DFT results

- gaseous In(hfac)3, hfac: hexafluoroacetylacetonato: PBE0-D3(BJ) dipole moment 0.04 D, HOMO energy -8.46 eV, calculated HOMO-LUMO gap 5.08 eV, zero-point energy 530.3 kJ/mol, standard entropy at 298 K 977 J/(mol K), harmonic wavenumber of the strongest infrared band 1699 cm-1
- isolated neutral In–Hf diatomic system, lowest electronic state found, positive if the Hf end is positive: scalar-relativistic r²SCAN dipole moment (1.5 Å apart) 3.53 D, dipole moment (1.6 Å apart) 3.21 D, dipole moment (1.8 Å apart) 2.86 D, dipole moment (2 Å apart) 1.32 D, dipole moment (2.2 Å apart) 1.15 D, dipole moment (2.4 Å apart) 0.75 D
- gaseous ScCl2(NEt2): PBE0-D3(BJ) dipole moment 4.54 D, HOMO energy -6.60 eV, calculated HOMO-LUMO gap 4.84 eV, zero-point energy 368.0 kJ/mol, standard entropy at 298 K 454 J/(mol K), harmonic wavenumber of the strongest infrared band 453 cm-1
- isolated neutral Ar–Ba diatomic system, lowest electronic state found, positive if the Ba end is positive: scalar-relativistic r²SCAN dipole moment (0.25 Å apart) 2.01 D, dipole moment (0.3 Å apart) 0.89 D, dipole moment (0.35 Å apart) 0.49 D, dipole moment (0.4 Å apart) -2.39 D, dipole moment (0.45 Å apart) -4.93 D, dipole moment (0.5 Å apart) -5.37 D
- gaseous SiMe3(NMe2), name: (dimethylamino)trimethylsilane (DMATMS): ωB97M-V without VV10//ωB97X-D3(BJ) dipole moment 0.26 D
- isolated neutral Na–Ag diatomic system, lowest electronic state found, positive if the Ag end is positive: scalar-relativistic r²SCAN dipole moment (1.1 Å apart) -0.15 D, dipole moment (1.2 Å apart) -1.53 D, dipole moment (1.3 Å apart) -2.75 D, dipole moment (1.4 Å apart) -3.10 D, dipole moment (1.5 Å apart) -3.35 D, dipole moment (1.6 Å apart) -3.55 D
- an isolated pair of neutral Fe and Cu atoms, lowest electronic state found, positive if the Cu end is positive: scalar-relativistic r²SCAN dipole moment (2 Å apart) -0.58 D
- isolated neutral Mn–Hg diatomic system, lowest electronic state found, positive if the Hg end is positive: scalar-relativistic r²SCAN dipole moment (0.7 Å apart) 0.86 D, dipole moment (0.8 Å apart) 1.34 D, dipole moment (0.9 Å apart) 1.68 D, dipole moment (1 Å apart) 1.72 D, dipole moment (1.1 Å apart) 1.28 D, dipole moment (1.2 Å apart) -0.49 D
- gaseous GeH2Et, name: ethyldihydridogermanium: ωB97M-V without VV10//ωB97X-D3(BJ) dipole moment 0.98 D
- isolated neutral P–Pt diatomic system, lowest electronic state found, positive if the Pt end is positive: scalar-relativistic r²SCAN dipole moment (2 Å apart) 0.47 D
- gaseous TaMeCl4, name: tetrachloro(methyl)tantalum: ωB97M-V without VV10//ωB97X-D3(BJ) dipole moment 1.19 D
- gaseous GeCl2(PMe3): PBE0-D3(BJ) dipole moment 6.81 D, HOMO energy -6.55 eV, calculated HOMO-LUMO gap 5.73 eV, zero-point energy 306.7 kJ/mol, standard entropy at 298 K 455 J/(mol K), harmonic wavenumber of the strongest infrared band 976 cm-1
- gaseous SnCl4(PH3), name: tetrachloro(phosphine)tin: ωB97M-V without VV10//ωB97X-D3(BJ) dipole moment 5.00 D
- gaseous BH2F: ωB97X-D3(BJ) dipole moment 0.79 D
- gaseous SiMe2I, name: iododimethylsilicon: ωB97M-V without VV10//ωB97X-D3(BJ) dipole moment 2.21 D
- gaseous Nb(NtBu)H3, name: (tert-butylimido)trihydridoniobium: ωB97M-V without VV10//ωB97X-D3(BJ) dipole moment 0.68 D
- gaseous Ag(hfac)(OH2), hfac: hexafluoroacetylacetonato: PBE0-D3(BJ) dipole moment 5.68 D, HOMO energy -7.25 eV, calculated HOMO-LUMO gap 5.13 eV, zero-point energy 239.9 kJ/mol, standard entropy at 298 K 555 J/(mol K), harmonic wavenumber of the strongest infrared band 1186 cm-1
- an isolated pair of neutral Mn and Y atoms, lowest electronic state found, positive if the Y end is positive: scalar-relativistic r²SCAN dipole moment (0.6 Å apart) -2.97 D, dipole moment (0.7 Å apart) -2.61 D, dipole moment (0.8 Å apart) 0.72 D, dipole moment (0.9 Å apart) 0.26 D, dipole moment (1 Å apart) 0.02 D, dipole moment (1.1 Å apart) 0.03 D
- gaseous AlI: PBE0-D3(BJ) dipole moment 1.83 D, HOMO energy -6.76 eV, calculated HOMO-LUMO gap 4.81 eV, zero-point energy 1.9 kJ/mol, standard entropy at 298 K 248 J/(mol K), harmonic wavenumber of the strongest infrared band 311 cm-1
- gaseous C16H41N3Si3 (SMILES CC(C)N=C(N(C(C)C)[Si](C)(C)C)N([Si](C)(C)C)[Si](C)(C)C), from the crystal with space group P-1, 2 formula units per primitive cell: rev-vdW-DF2 dipole moment 2.20 D, mean Si-N bond length 1.783 Å, mean Si-C bond length 1.883 Å
- gaseous Ru(Me-amd), name: (N,N'-dimethylacetamidinato)ruthenium: ωB97M-V without VV10//ωB97X-D3(BJ) (remark: a ground state's spin is unsure) dipole moment 0.09 D
- gaseous GeCl3(OSiH3), name: trichloro(siloxy)germane: ωB97M-V without VV10//ωB97X-D3(BJ) dipole moment 0.85 D
- gaseous YF: PBE0-D3(BJ) dipole moment 1.88 D, HOMO energy -4.76 eV, calculated HOMO-LUMO gap 2.90 eV, zero-point energy 3.8 kJ/mol, standard entropy at 298 K 232 J/(mol K), harmonic wavenumber of the strongest infrared band 633 cm-1
- gaseous Mn(O2CH)2, name: bis(formato)manganese: ωB97M-V without VV10//ωB97X-D3(BJ) dipole moment 0.01 D